First-principles data

sapphire (alumina), Cr dopant on an Al site, charge -1, spin 2, about C1 symmetry, nucleus: Al with 6 O at 1.85 to 1.99 Å, 3.47 Å from the atom with the most spin by DFT-HSE06 (remark: the isotropic part lacks core polarization) → smallest-magnitude principal component of A(²⁷Al) 2.11 MHz, intermediate-magnitude principal component of A(²⁷Al) 2.22 MHz, largest-magnitude principal component of A(²⁷Al) 3.87 MHz